Simulation summary

Mg-Rh-Ga compound Mg₃RhGa₂ [Immm], uniaxial strain ε = -2% along [100] by MACE-MPA-0 (machine-learned potential) (remark: doubtful: it relaxed to a cell whose proportions differ from the given one's by over 8%) -> mean atomic volume 18.2 Å³ per atom
Nb-Cu-Ag compound Nb₆Cu₃Ag [Amm2], (010) biaxial strain, ε = -1.5% by DFT-HSE06 -> mean atomic volume 15.9 Å³ per atom